| crystal | symmetry | case | method | remark | result |
|---|---|---|---|---|---|
| amorphous gallium-zinc oxide (1:1 Ga:Zn) | - | O atom (bonded to 2 Ga and 1 Zn; 2.79 Å from the defect) at an O vacancy with one H 4.0 Å away (charge -1; as H on metal; the missing O was bonded to 2 Ga and 2 Zn; the metals nearest to the vacant site are Ga at 1.3 Å, Zn at 1.8 Å, Zn at 2.1 Å, Zn at 3.2 Å and Zn at 3.4 Å) | r2SCAN | such values missed their lab check; a learned potential made the glass; metals trap two of the electrons; the sign means little, as η is near 1 | NQCC C_Q for ¹⁷O 4.73 MHz; quadrupolar asymmetry 0.92 |
| RuSi | Pm-3m | Pd interstitial | RPBE on r²SCAN geometries | not checked against measurements; it pushes an atom of Si off its site | dissolution energy of Pd, referenced to bulk Pd 6.82 eV |